| compound | case | theory | remark | k_t^2 [%] |
|---|---|---|---|---|
| wurtzite AlN doped with 25% Sc on the cation sites | (0001) film, in-plane biaxial strain -1%, a single quasi-random Al36Sc12N48 configuration | r2SCAN | the same calculation in r2SCAN+rVV10 missed its lab check | 11.2 |